DFT-PBEsol gives Li2HCl [R-3m] (+1% biaxial strain in the (0001) plane) a unit cell dimension a of 3.367 Å, a unit cell dimension c of 15.92 Å, a theoretical density of 1.604 g/cc, a mean nearest-neighbour distance of 2.309 Å, a shortest Li–neighbor distance in the first coordination shell of 2.261 Å and a maximum first-shell Li–neighbour separation r_max of 2.455 Å.
DFT-r2SCAN gives rhombohedral Si3Ge6C [#160] a unit cell dimension a of 3.825 Å, a unit cell dimension c of 46.88 Å, a theoretical density of 4.463 g/cc, a mean nearest-neighbour distance of 2.271 Å, a shortest Ge–neighbor distance in the first coordination shell of 2.286 Å and a maximum first-shell Ge–neighbour separation r_max of 2.457 Å.
DFT-PBEsol predicts that tetragonal Np2Te5 [#137] (+1% uniaxial strain parallel to [110]) has a unit cell dimension a of 5.945 Å, a unit cell dimension c of 10.96 Å, a theoretical density of 9.538 g/cc, a mean nearest-neighbour distance of 2.996 Å, a shortest Te–neighbor distance in the first coordination shell of 2.901 Å and a maximum first-shell Te–neighbour separation r_max of 3.382 Å.
r²SCAN+D3(BJ) predicts that orthorhombic PbH3BrClF [#62] (1 GPa) has a unit cell dimension a of 10.04 Å, a b-axis length of 6.738 Å, a unit cell dimension c of 7.673 Å, a theoretical density of 4.411 g/cc, a mean nearest-neighbour distance of 1.922 Å and a shortest H–neighbor distance in the first coordination shell of 1.732 Å.